We ran PBE on NiCo3LaB4 (P2, no. 3) and found that its cell volume per atom is 11 A^3/atom. We ran PBE on Ni2TiMg5Sc2 (P4/mmm, no. 123) and found that its cell volume per atom is 20 A^3/atom.